Calculated properties

Calculations on a 2D slab of Y2Te2Se (two layers, parallel, Te over Y) with r2SCAN+D3(BJ)-ATM yield an electron affinity of 4.91 eV.
Calculations on a 2D slab of InS with r2SCAN+D3(BJ) yield an electron affinity of 4.42 eV.
Calculations on a sheet of CoO2 (two layers, turned 180°, O over Co) with LDA+U yield an electron affinity of 7.55 eV.
With HSE06, we obtain for a sheet of InSe (two layers, parallel, Se over In) an electron affinity of 4.30 eV.
Calculations on a 2D slab of WSSe with LDA (remark: doubtful) yield an electron affinity of 4.25 eV.
Calculations on a 2D slab of ScSbTe3 (two layers, turned 180°, Te over a deeper Te) with PBE+D3(BJ) (remark: doubtful) yield an electron affinity of 3.37 eV.
Calculations on a sheet of InGaTe2 (two layers, turned 180°, Te over Te) with PBEsol+D3 (remark: doubtful) yield an electron affinity of 4.03 eV.
With HSE03, we obtain for a 2D slab of SnSSe (two layers, parallel, S over S) (remark: doubtful) an electron affinity of 4.96 eV.
Calculations on a 2D slab of MoTe2 (two layers, parallel, Te over a hollow) with rev-vdW-DF2 (remark: doubtful) yield an electron affinity of 4.02 eV.
With GGA-PBEsol, we obtain for a sheet of SnSiCS (two layers, parallel, Sn over Sn) (remark: doubtful) an electron affinity of 3.66 eV.
Calculations on a 2D slab of WSeTe (two layers, parallel, Se over a hollow) with rVV10 (remark: doubtful) yield an electron affinity of 3.44 eV.
Calculations on a sheet of Bi2Se2Te (two layers, turned 180°, Se over Te) with PBE+D3(BJ) yield an electron affinity of 4.72 eV.
With vdW-DF2, we obtain for a sheet of CoBr2 (two layers, parallel, Br over Co) an electron affinity of 5.85 eV.
Calculations on a 2D slab of SnSe2 (two layers, parallel, Se over Sn) with r²SCAN yield an electron affinity of 5.51 eV.
Calculations on a 2D slab of MoSeTe (two layers, parallel, Te over Se) with PBE+D3(BJ) (remark: doubtful) yield an electron affinity of 4.69 eV.
With PBE+D3(BJ), we obtain for a 2D slab of PtSSe (two layers, turned 180°, Se over S) (remark: doubtful) an electron affinity of 5.36 eV.